Calculations on TaRb2FrTe4 (space group No. 121) (I222 order) with PBEsol yield a volume of 43.7 Å³/atom. Calculations on RuMg2H6 (space group No. 225) with HSE06 yield a volume of 7.9 Å³/atom. Calculations on Sc2Ca6O (space group No. 225) with r²SCAN yield a density of states within about 0.2 eV of the Fermi level of 1.417 states/eV per atom. With r²SCAN, we obtain for HfLaNO2 (space group No. 51) a lattice constant a of 5.924 Å, a lattice constant b of 3.973 Å, a lattice constant c of 5.948 Å, a density of 8.621 g/cm³, a mean distance to the nearest neighbour of 2.149 Å and a shortest distance from N to its first shell of neighbours of 2.048 Å. Calculations on C6Br4O6Ru2 (space group No. 12) (+3.6% shear strain between [100] and [010]) with HSE06+D3 yield an electron effective mass of 3.38 m_e. With HSE06, we obtain for SrPdPb3 (space group I4mm) (remark: without LO-TO splitting) a highest zone-center phonon of 155 cm-1. With PBEsol, we obtain for HfNb2WO10 (space group P4) (at 10 GPa) (remark: doubtful) an electron effective mass of 1.93 m_e. With r²SCAN, we obtain for FeAu3F7 (space group Cmmm) a density of 7.244 g/cm³, a mean distance to the nearest neighbour of 1.992 Å, a lattice constant a of 6.398 Å, a lattice constant b of 14.51 Å, a lattice constant c of 3.850 Å and a mean distance from the Au site to its first shell of neighbours of 2.666 Å.